Q: What does PBEsol at r2SCAN's lattice give for an As–O defect pair (As_Si–O_i) in 4H-SiC (No. 186) (4H polytype, charge -1, Cs symmetry)?
A: The ⟨d(O–Si)⟩ over 3 Si neighbors of the defect O is 1.745 Å.